Computed values

manganese(II) antimonate (No. 162) / r2SCAN (on a learned potential's structures, which DFT didn't relax again where its forces were small, with any size correction from that potential's own relaxations) (remark: here with no correction for the supercell's size) / activation energy for oxygen migration by the vacancy mechanism along the most favourable path 1.33 eV
ditin trioxide (No. 14), ion: O, by: vacancy, directions: 1 / r2SCAN (on a learned potential's structures, which DFT didn't relax again where its forces were small, with any size correction from that potential's own relaxations) / activation energy for oxygen migration by the vacancy mechanism along the most favourable path 0.90 eV
M'-gadolinium orthotantalate / r2SCAN (on a learned potential's structures, which DFT didn't relax again where its forces were small, with any size correction from that potential's own relaxations) (remark: here with no correction for the supercell's size) / activation energy for oxygen migration by the vacancy mechanism along the most favourable path 0.93 eV
Li5Mn2Fe3O10 (No. 15), ion: O, by: vacancy, directions: 1 / r2SCAN+U (on a learned potential's structures, which DFT didn't relax again where its forces were small, with any size correction from that potential's own relaxations) (remark: here with no correction for the supercell's size) / activation energy for oxygen migration by the vacancy mechanism along the most favourable path 1.38 eV
La2MgSnO6 (No. 14), ion: O, by: vacancy, directions: 1 / r2SCAN (on a learned potential's structures, which DFT didn't relax again where its forces were small, with any size correction from that potential's own relaxations) / activation energy for oxygen migration by the vacancy mechanism along the most favourable path 0.94 eV
HfVO4 (No. 13), ion: O, by: vacancy, directions: 1 / r2SCAN (on a learned potential's structures, which DFT didn't relax again where its forces were small, with any size correction from that potential's own relaxations) (remark: here with no correction for the supercell's size) / activation energy for oxygen migration by the vacancy mechanism along the most favourable path 0.86 eV
Ba2MnTiO5 (No. 46), ion: O, by: vacancy, directions: 1 / r2SCAN+U (on a learned potential's structures, which DFT didn't relax again where its forces were small, with any size correction from that potential's own relaxations) (remark: here with no correction for the supercell's size) / activation energy for oxygen migration by the vacancy mechanism along the most favourable path 1.06 eV
CuNbO3 (No. 12), ion: O, by: vacancy, directions: 1 / r2SCAN+U (on a learned potential's structures, which DFT didn't relax again where its forces were small, with any size correction from that potential's own relaxations) / activation energy for oxygen migration by the vacancy mechanism along the most favourable path 1.15 eV